DFT results

MnP-type NiSi (110) twin boundary with Ru in place of Ni, segregant areal density 1.47 nm^-2
functional: r2SCAN
remark: not checked against measurements
segregation energy from the same sort of site in bulk NiSi (negative if bound) (most stable site): -0.13 eV